When the reaction Mo((CH3)3CN)2(HN(CH3)2)(N(CH3)2)N* → Mo((CH3)3CN)2(N(CH3)2)N* + HN(CH3)2* on Mo/N-terminated β-Mo2N(001) is calculated with harmonic transition-state theory on RPBE//rev-vdW-DF2 (remark: the program warned about an electronic state; only an estimate, as no saddle converged), the log10 of the backward rate constant in s⁻¹ (300 °C, per site at unit coverages) is -2.9.

We ran harmonic transition-state theory on RPBE//rev-vdW-DF2 on the elementary step Si2H6_ad → 2 SiH3_ad on Rh(111) with a Cl precoverage of 4.0 × 10¹⁴ atoms/cm² (slab area 1.01 × 10⁻¹⁴ cm² per cell) (remark: an adsorbed state may be short-lived; the path may rise further; only an estimate, as no saddle converged; further bonds break past the saddle) and found that its log10 of the backward rate constant in s⁻¹ (300 °C, per site at unit coverages) is -10.8.

We ran harmonic transition-state theory on r2SCAN+rVV10//rev-vdW-DF2 on the reaction Al(CH3CH(CH2)CH3)2* + TiF4* → Al(CH3CH(CH2)CH3)2F* + TiF3* on Al-terminated Al3Ti(110) (remark: the same calculation in rev-vdW-DF2 missed its lab check on barriers; may include the slab's own magnetism; the barrier may be too low, as DFT didn't follow the whole path) and found that its log10 of the backward rate constant in s⁻¹ (300 °C, per site at unit coverages) is 5.9.

We ran harmonic transition-state theory on RPBE//rev-vdW-DF2 on the reaction Si3H8* → SiH3SiH2* + SiH3* on Si-terminated C54-TiSi2(111) precovered with 8.8 Si per nm² (slab area 1.36 × 10⁻¹⁴ cm² per cell) and found that its log10 of the backward rate constant in s⁻¹ (300 °C, per site at unit coverages) is -4.3 and its log10 of the reaction probability per collision from the gas (300 °C) is -16.7.

We ran harmonic transition-state theory on rev-vdW-DF2 on the surface reaction COH_ads → OH_ads + C_ads over Cu(111) (remark: this method missed its lab check on barriers; a lower minimum than the products' lies just after the saddle) and found that its log10 of the backward rate constant in s⁻¹ (300 °C, per site at unit coverages) is 3.4.

When the elementary step Al(CH3)3* + TaCl5* → Al(CH3)3Cl* + TaCl4* on Al-terminated Al3Ta(110) is calculated with harmonic transition-state theory on r2SCAN+rVV10//rev-vdW-DF2 (remark: the same calculation in rev-vdW-DF2 missed its lab check on barriers; the program warned about an electronic state; further bonds break past the saddle), the log10 of the backward rate constant in s⁻¹ (300 °C, per site at unit coverages) is 1.7.

When the elementary step SiHN(CH3)2* + * → SiN(CH3)2* + H* on NbSi2(10-12) with Si termination is calculated with harmonic transition-state theory on r2SCAN+rVV10//rev-vdW-DF2 (remark: the same calculation in rev-vdW-DF2 missed its lab check on barriers), the log10 of the backward rate constant in s⁻¹ (300 °C, per site at unit coverages) is 8.6.

We ran harmonic transition-state theory on RPBE//rev-vdW-DF2 on the surface dissociation step CH3CH(CH3)CH3* + * → CH3CH(CH2)CH3* + H* on Al/Rh-terminated RhAl(110) and found that its log10 of the backward rate constant in s⁻¹ (300 °C, per site at unit coverages) is 9.2 and its log10 of the reaction probability per collision from the gas (300 °C) is -13.4.